the N1 Ta1(10-10) surface (P-62m, no. 189) (d_slab = 7.5 Å) was studied in AM05, where its E_vac − E_F equals 3.92 eV. Measurements on N1 Ta1 (phase not stated) find a work function of 4.3 eV (film, approximate, gate metal).